DFT results

Mo(C₆H₆)₂ on OH/H-terminated Si(100)-(2×1), one of each per dimer, with the OH groups all on one side of the dimer row (coverage 0.85 per nm², intact) was studied in r2SCAN+rVV10 (remark: the surface is metastable, as it has a lower form), where its maximum change in Mo–C bond length upon adsorption equals 0.041 Å.